DFT results

formula  space group  functional  VB spin splitting [meV]  spin-splitting coefficient α$_{VB}$ [eV Å]  conduction-band spin splitting [meV]  CB spin-splitting coefficient α [eV Å]
BaTeO3  P21/c  r2SCAN with spin–orbit coupling  0.00  0.00  0.00  0.00